Computed values

r²SCAN+rVV10//rev-vdW-DF2 run on formation of NH2NH* and H* from N2H4* on the Ru(10-15) slab with Cp preadsorbed at a surface density of 1.8 nm⁻², 1.69 nm² cell (remark: the same calculation in rev-vdW-DF2 missed its lab check on clean surfaces' barriers; the clean surface's cell may differ in width) finished: TS energy shift, covered minus clean surface, gas-referenced = 0.29 eV
r²SCAN+rVV10//rev-vdW-DF2 run on reaction MoH2Cp2* → MoH2(Cp)* + (Cp)* on Mo(110) precovered with 11.4 NH per nm², 1.75 nm² cell (remark: the same calculation in rev-vdW-DF2 missed its lab check on clean surfaces' barriers; the clean surface was searched harder than the layer; it binds differently on the clean surface) finished: TS energy shift, covered minus clean surface, gas-referenced = 5.64 eV
rev-vdW-DF2 run on CH3OH* dissociation to CH3O* and H* on the Ir(211) surface with 1.6 preadsorbed EtCp ligands per nm², 1.82 nm² cell (remark: this method missed its lab check on clean surfaces' barriers; the clean surface's cell may differ in width) finished: TS energy shift, covered minus clean surface, gas-referenced = -0.01 eV
rev-vdW-DF2 run on the reaction Rh(C2H4)2(acac)* → Rh(CH3C(O)CHC(CH2)O)(C2H4)2* + H* on Rh(211) precovered with 5.6 CH3 per nm², 1.78 nm² cell, acac: acetylacetonate (remark: this method missed its lab check on clean surfaces' barriers; it binds differently on the clean surface) finished: TS energy shift, covered minus clean surface, gas-referenced = 2.12 eV